First-principles data

Within r²SCAN, the hafnium copper phosphide Hf₃Cu₂P₄ (space group P-3m1) is found to have a density ρ of 8.70 g cm⁻³, a formation energy with respect to competing phases of 36 meV atom⁻¹, a cohesive energy per atom of 5.49 eV/atom and a total DOS at the Fermi energy of 0.23 per eV per atom.